DFT results

[r2SCAN meta-GGA] Be2Hg2Se3Te (R3m): formation energy from the elements = -0.39 eV atom⁻¹